RPBE//r2SCAN+rVV10 run on amorphous GaF3, reaction Ga(Me2amd)2* + F* → Ga vacancy + GaF(Me2amd)2(g) (Me2amd = N,N'-dimethylacetamidinate) at a top Ga atom (originally bonded to 5 F), 1.39 nm² cell (remark: not checked against measurements; one site of one small amorphous model) finished: desorption energy of the etching product = 0.72 eV
RPBE//r2SCAN+rVV10 run on (01-12) face of α-AlF3 after addition of one AlF3 formula unit, reaction Al(CF3COO)* + 2 F* → AlF2(CF3COO)(g) at the added Al atom (originally bonded to 5 F), 1.92 nm² cell (remark: not checked against measurements; a state may be metastable) finished: desorption energy of the etching product = 1.42 eV
RPBE//r2SCAN+rVV10 run on fluorinated m-HfO2(-111) with 18.3 F/nm², reaction Hf(CF3COO)3* + F* → Hf vacancy + HfF(CF3COO)3(g) at a top Hf atom (originally bonded to 6 F; already out on the surface, 6.3 Å from its lattice site), in a rebuilt form of the surface, 1.31 nm² cell (remark: not checked against measurements; includes a rearrangement of the surface; the surface has many rebuilt forms, and lower ones may exist; the surface is metastable, as it has a lower form) finished: desorption energy of the etching product = 0.33 eV
RPBE//r2SCAN+rVV10 run on SnF4(001), reaction SnBr3* + F* → Sn vacancy + SnFBr3(g) at a top Sn atom (originally bonded to 6 F), 1.65 nm² cell (remark: not checked against measurements; a state may be metastable) finished: desorption energy of the etching product = -0.29 eV